Q: What does DFT-PBEsol give for the (010) facet of V2HfTa2C5 (Imm2) (4.4 Å slab)?
A: The E_vac − E_F is 3.6 eV.

Task: estimate the DFT-PBEsol result for the (010) facet of CoTe2 (Pnnm) (9.3 Å slab).
Answer: E_vac − E_F 4.8 eV

Task: estimate the DFT-PBEsol result for the (010) facet of ordered WSi1.5Ge0.5 (Amm2) (4.6 Å slab).
Answer: E_vac − E_F 4.7 eV

Q: What does r²SCAN+SOC give for the (111) facet of TiGa3 (Pm-3m) (9.1 Å slab)?
A: The E_vac − E_F is 4.3 eV.

Q: What does DFT-PBE give for the (100) facet of ZrSnTe (P4/nmm) (4.1 Å slab)?
A: The E_vac − E_F is 4.4 eV.

Q: What does DFT (r2SCAN) give for the (11-20) facet of B2AlAsSb2 (P3m1) (5.7 Å slab)?
A: The E_vac − E_F is 5.2 eV.

Task: estimate the DFT (r2SCAN) result for the (100) facet of ZrGa3 (I4/mmm) (5.9 Å slab).
Answer: E_vac − E_F 4.1 eV

Task: estimate the DFT-PBEsol result for the (001) surface of CaC2 (Cmcm) (11.9 Å film).
Answer: E_vac − E_F 2.5 eV